According to r²SCAN, boron replacing nitrogen (B(N)) in gallium mononitride (remark: the spin is unsure) has an unpaired electron number in the q = +4 state of 0.0, an unpaired electron number in the q = 0 state of 2, an unpaired electron number in the q = -1 state of 1, an unpaired electron number in the q = -2 state of 0.0, an on-site magnetic moment of B in the 0 charge state, integrated over the PAW sphere of 0.52 Bohr magnetons and an on-site magnetic moment of B in the -1 charge state, integrated over the PAW sphere of 0.26 Bohr magnetons.

At the r²SCAN level, aluminum replacing carbon (Al(C)) in silicon carbodiimide nitride (Aea2) (remark: the spin is unsure) shows an unpaired electron number in the q = +3 state of 2, an unpaired electron number in the q = +1 state of 2, an unpaired electron number in the q = 0 state of 1, an unpaired electron number in the q = -1 state of 0.0, an on-site magnetic moment of Al in the +3 charge state, integrated over the PAW sphere of 0.02 Bohr magnetons and an on-site magnetic moment of Al in the +1 charge state, integrated over the PAW sphere of -0.02 Bohr magnetons.

At the r2SCAN+rVV10 level, Ti on Zn's site in ZnTe (F-43m) (remark: the spin is unsure) shows an unpaired electron number in the q = +2 state of 0.0, an unpaired electron number in the q = +1 state of 1, an unpaired electron number in the q = 0 state of 2, an unpaired electron number in the q = -1 state of 3, an on-site magnetic moment of Ti in the +1 charge state, integrated over the PAW sphere of 0.96 Bohr magnetons and an on-site magnetic moment of Ti in the 0 charge state, integrated over the PAW sphere of 1.59 Bohr magnetons.

According to r²SCAN, La on B's site in Al7BN8 (Cm) (an ordered alloy) has an unpaired electron number in the q = +1 state of 1 and an unpaired electron number in the q = 0 state of 0.0.

At the r2SCAN+rVV10 level, chlorine replacing nitrogen (Cl(N)) in h-boron nitride shows an unpaired electron number in the q = +2 state of 0.0, an unpaired electron number in the q = +1 state of 1, an unpaired electron number in the q = 0 state of 0.0, an unpaired electron number in the q = -2 state of 0.0 and an on-site magnetic moment of Cl in the +1 charge state, integrated over the PAW sphere of 0.07 Bohr magnetons.

According to r²SCAN, cerium replacing zirconium (Ce(Zr)) in baddeleyite (zirconium(IV) oxide) has an unpaired electron number in the q = +2 state of 0.0, an unpaired electron number in the q = 0 state of 0.0, an unpaired electron number in the q = -1 state of 1 and an on-site magnetic moment of Ce in the -1 charge state, integrated over the PAW sphere of 0.89 Bohr magnetons.

According to r²SCAN, silicon replacing selenium (Si(Se)) in zinc monoselenide (remark: the spin is unsure) has an unpaired electron number in the q = +4 state of 0.0, an unpaired electron number in the q = +2 state of 0.0, an unpaired electron number in the q = -1 state of 1 and an unpaired electron number in the q = -2 state of 0.0.

According to r²SCAN, rhodium replacing indium (Rh(In)) in bixbyite diindium trioxide (Ia-3) (Wyckoff 8a site, 6-fold coordinated by O, mean neighbour distance 2.18 Å) (remark: the spin is unsure) has an unpaired electron number in the q = +3 state of 3, an unpaired electron number in the q = +2 state of 2, an unpaired electron number in the q = +1 state of 1, an unpaired electron number in the q = 0 state of 0.0, an on-site magnetic moment of Rh in the +3 charge state, integrated over the PAW sphere of 1.33 Bohr magnetons and an on-site magnetic moment of Rh in the +2 charge state, integrated over the PAW sphere of 1.21 Bohr magnetons.

At the r2SCAN+rVV10 level, nickel in an interstitial position (Ni(i)) in 2H-tungsten(IV) selenide (remark: a lower state may be missing) shows an unpaired electron number in the q = +1 state of 1, an unpaired electron number in the q = 0 state of 0.0 and an on-site magnetic moment of Ni in the +1 charge state, integrated over the PAW sphere of 0.43 Bohr magnetons.

At the r²SCAN level, molybdenum in an interstitial position (Mo(i)) in monoclinic gallium sesquioxide (remark: the spin is unsure; a lower state may be missing) shows an unpaired electron number in the q = +6 state of 0.0, an unpaired electron number in the q = +5 state of 1, an unpaired electron number in the q = +4 state of 2, an unpaired electron number in the q = +3 state of 3, an unpaired electron number in the q = +2 state of 2 and an on-site magnetic moment of Mo in the +5 charge state, integrated over the PAW sphere of 0.87 Bohr magnetons.

At the r²SCAN level, ruthenium in an interstitial position (Ru(i)) in trigonal lithium metaniobate (remark: the spin is unsure; a lower state may be missing) shows an unpaired electron number in the q = +6 state of 2, an unpaired electron number in the q = 0 state of 0.0 and an on-site magnetic moment of Ru in the +6 charge state, integrated over the PAW sphere of 1.36 Bohr magnetons.

According to r2SCAN+rVV10, carbon replacing antimony (C(Sb)) in antimonselite (diantimony triselenide) (4c Wyckoff site, 5 Se neighbors, mean distance 2.84 Å) has an unpaired electron number in the q = +1 state of 0.0, an unpaired electron number in the q = 0 state of 1, an unpaired electron number in the q = -1 state of 0.0 and an on-site magnetic moment of C in the 0 charge state, integrated over the PAW sphere of 0.33 Bohr magnetons.